crystal & symmetry & method & result \\
\hline
TiSiC2 & P3m1, #156 & PBE & density ρ 3.495 g/cm³; avg. NN distance r_NN 1.944 Å; lattice parameter a 3.216 Å; unit cell dimension c 10.60 Å; average distance from the Ti site to its 4 nearest neighbors 2.019 Å \\
BaSrSnTiO6 & Pmm2 & PBEsol & density ρ 6.199 g/cm³; avg. NN distance r_NN 2.109 Å; lattice parameter a 5.650 Å; length of lattice vector b 5.672 Å; unit cell dimension c 4.075 Å; average distance from the Sn site to its 6 nearest neighbors 2.050 Å \\